Computed values

With DFT-PBE, we obtain for ordered GaP₀.₅As₀.₅ in P3m1, #156 ((101̄0)-plane biaxial strain: -3%) an energy difference ΔE with respect to the unstrained lattice of 20.53 meV per atom and a direction-averaged in-plane stress σip (positive for tension) of -5.007 GPa.